Simulation summary

crystal; symmetry; theory; result
K3Cr3TaSe8; R-3m, No. 166; r2SCAN+rVV10; "⟨q_Bader⟩(K) 0.79 e; ⟨q_Bader⟩(Cr) 1.27 e; ⟨q_Bader⟩(Ta) 1.88 e; ⟨q_Bader⟩(Se) -1.01 e"
FrSbCl4; C2/m, No. 12; r2SCAN+rVV10; formation enthalpy -1.55 eV atom⁻¹
caesium heptafluoroxenate; P213, No. 198; r2SCAN; "d_NN(Xe–F) 1.96 Å; d_NN(Cs–F) 3.13 Å"
BaIn11Ga; C2/m; r2SCAN; "C11 47.2 GPa; C12 32.5 GPa; C13 33.4 GPa; C22 57.0 GPa; C23 36.7 GPa; C33 43.6 GPa"